First-principles data

Formula  Symmetry  Case  Theory  Remark  Pair interaction energy E_int (negative values indicate attraction) [eV]
VAu7Cu8  C2/m, monoclinic  distant pair  DFT-LDA  doubtful: it includes the strain energy of another functional's geometry  -0.132
AlSi6CGe6  P1, triclinic  distant pair  DFT (PBEsol)  doubtful  -0.089
K3Na3Pt3SbTe5  Cm, monoclinic  middle one of the dopant pairs  r2SCAN+rVV10  doubtful: it includes the strain energy of another functional's geometry  0.014
Al7SiP6As2  Imm2  far pair  hybrid DFT (HSE06)  doubtful: it includes the strain energy of another functional's geometry  -0.162
Ge2Si13As  P1  middle pair  PET-OMAD-S (machine-learned potential)  -  0.292
Ta5CdSe12  P3  close pair  rVV10  doubtful: the cells may differ in a second way, such as a distortion that only some of them made, so their differences needn't come from the stated change  -0.435
Mg5PbGe6O18  P1, triclinic  middle one of the dopant pairs  DFT (PBEsol)  doubtful: the reference from which the result counts may be unsound  -1.142
Sc4InGaON5  Cm, monoclinic  distant pair  MACE-MPA-0 (machine-learned potential)  -  0.298
W9Sn2Pt16  C2/m, monoclinic  middle one of the dopant pairs  HISS  doubtful: it includes the strain energy of another functional's geometry  0.112
Ba9LaAu4Bi2  P1, triclinic  pair in the close arrangement  r2SCAN+SOC  doubtful: it includes the strain energy of another functional's geometry  -0.309
H4Mn2P2SO9  P1, triclinic  middle one of the dopant pairs  vdW-DF-cx  not the ground state; doubtful: it includes the strain energy of another functional's geometry  0.584
Nb2Sb12Te21  R-3, rhombohedral  distant pair  DFT (r2SCAN)  doubtful: it includes the strain energy of another functional's geometry  -0.134
Ca10InHg5  Cmme, orthorhombic  distant pair  DFT-LDA  doubtful: it includes the strain energy of another functional's geometry  -0.013
Nb9Te16Se2  Cm, monoclinic  distant pair  vdW-DF2  doubtful: it includes the strain energy of another functional's geometry  -0.053
Ba4Te2PS7  Cm, monoclinic  middle one of the dopant pairs  hybrid DFT (HSE06)  doubtful: the reference from which the result counts may be unsound  -0.964
Ba5SrZn6Ga2  P1, triclinic  pair in the close arrangement  r2SCAN+SOC  doubtful: it includes the strain energy of another functional's geometry  -0.009
Nb5CuO6  P4/mmm, tetragonal  distant pair  hybrid DFT (HSE06)  doubtful: it includes the strain energy of another functional's geometry  -0.600
Ti4Ag2Al9Fe  Cm, monoclinic  pair in the close arrangement  MACE-MPA-0 (machine-learned potential)  -  0.195
Ti2V13W12  I4/mmm, tetragonal  pair in the close arrangement  TM  doubtful: it includes the strain energy of another functional's geometry  -0.037
WTiMo2Se7S  P1, triclinic  pair in the close arrangement  rev-vdW-DF2  doubtful: it includes the strain energy of another functional's geometry  0.028
YTa7Se4  C2/m, monoclinic  pair in the close arrangement  rev-vdW-DF2  doubtful: it includes the strain energy of another functional's geometry  -0.234
La6Rh10Pt2Ga3As9  P2  far pair  optB88-vdW  doubtful: it includes the strain energy of another functional's geometry  -0.402
ZnIn5As5Sb  Fmm2, orthorhombic  distant pair  DFT (r2SCAN)  doubtful: the reference from which the result counts may be unsound  -0.060
Ba2ZnSi2SO6  P1  far pair  r2SCAN+SOC  -  0.458